Calculated properties

When Hf6MnSb2 (space group P-62m) is calculated with DFT-r2SCAN, the 5d orbital population per Hf atom (occupied states) is 3.1, the Hf 5d-band center vs. E_F (occupied states) is -1.99 eV, the 3d orbital population per Mn atom (occupied states) is 5.7, the Mn 3d-band center vs. E_F (occupied states) is -2.46 eV, the 5s orbital population per Sb atom (occupied states) is 1.4 and the Sb 5s-band center vs. E_F (occupied states) is -10.64 eV.